First-principles data

ScSbO$_{4}$ (P2$_{1}$2$_{1}$2) | r2SCAN+rVV10 | calculated minimum direct band gap: 3.03 eV
CdMgAgTlSe$_{4}$ (P3m1) | HSE06 | calculated minimum direct band gap: 0.20 eV | calculated band gap with SOC: 0.11 eV